{"formula": "stepped Ni(100) surface with a single Fe adatom at a close-packed step", "xc": "RPBE", "distance to the nearest Ni atom at the step's foot [Å]": 2.35, "Bader net atomic charge at the bottom of the step [e]": 0.37, "absolute value of the Hirshfeld magnetic moment at the step's foot [Bohr magnetons]": 3.26}